DFT results

HfO2: the (−111) surface of monoclinic HfO2 with 1 O and 4 H added, structure adcc39 by PBEsol => energy from the start -2.55 eV
orthorhombic Li2CdSiO4 (Pmn21, No. 31) by r2SCAN => hole self-trapping energy 0.59 eV, depth of the self-trapped hole's level 2.20 eV